{"formula": "Mn₅Pt₂Pd₃", "sg": "P2/m", "xc": "SevenNet-0 (machine-learned potential)", "ΔEf [eV per atom]": -0.26}
{"formula": "BNO4", "sg": "I-4", "xc": "LDA", "ΔEf [eV per atom]": -1.13}
{"formula": "TaNbC", "sg": "P2/m", "xc": "PBE", "remark": "doubtful: it includes the strain energy of another functional's geometry", "ΔEf [eV per atom]": -0.60}
{"formula": "Sc₄SeTe₅", "sg": "Cm", "xc": "PET-MAD-S 1.6 (machine-learned potential)", "remark": "doubtful: it includes the strain energy of another functional's geometry", "ΔEf [eV per atom]": -1.32}
{"formula": "Sc₂AlN₃", "sg": "C2/m", "case": "C2/m-ordered, unlike-pair fraction 39%", "xc": "PET-OMAD-S+D3(BJ) (machine-learned potential)", "ΔEf [eV per atom]": -1.91}
{"formula": "CoPtNi₂Si₄", "sg": "Pm", "xc": "r2SCAN+rVV10", "remark": "doubtful: it includes the strain energy of another functional's geometry", "ΔEf [eV per atom]": -0.55}
{"formula": "Ca₂TiCrO₆", "sg": "P4/mmm", "xc": "SCAN", "remark": "doubtful: it includes the strain energy of another functional's geometry", "ΔEf [eV per atom]": -3.08}
{"formula": "InGaSb2N4", "sg": "P3m1", "xc": "r2SCAN+rVV10", "remark": "doubtful: it includes the strain energy of another functional's geometry", "ΔEf [eV per atom]": 0.22}